Computed values

With MACE-MPA-0 (machine-learned potential), we obtain for a (10-10)-oriented surface of manganese bismuth (MnBi) in No. 194 (film thickness 14.9 Å) a surface energy σ of 0.72 J/m^2.

With PET-OMAD-S+D3(BJ) (machine-learned potential), we obtain for a (010)-oriented surface of silver copper sulfide (AgCuS) in No. 63 (film thickness 6.8 Å) a surface energy σ of 0.83 J/m^2.

Calculations on a (110)-oriented surface of ordered NiGe0.5Si0.5 in No. 25 (film thickness 9.0 Å) with LDA (remark: doubtful: it includes the strain energy of another functional's geometry) yield a surface energy σ of 1.22 J/m^2.

Calculations on a (0001)-oriented surface of hcp titanium (film thickness 11.5 Å) with PET-OMAD-S (machine-learned potential) yield a surface energy σ of 1.92 J/m^2. Experimentally, Ti (P63/mmc) has a mean surface energy of 1.7 J/m².

Calculations on a (001)-oriented surface of C49 titanium disilicide (film thickness 7.1 Å) with PBEsol yield a surface energy σ of 1.86 J/m^2.

Calculations on a (010)-oriented surface of PdNiSi2 in No. 31 (film thickness 16.1 Å) with WC (remark: doubtful: it includes the strain energy of another functional's geometry) yield a surface energy σ of 2.00 J/m^2.

With LDA, we obtain for the (110) surface of TiTaGe2Si2 in F222 (6.3 Å film) a surface energy σ of 2.03 J/m^2.

Calculations on the (100) surface of Li2BaGa2 in I4/mmm (4.9 Å film) with PET-OMat-S (machine-learned potential) yield a surface energy σ of 0.38 J/m^2.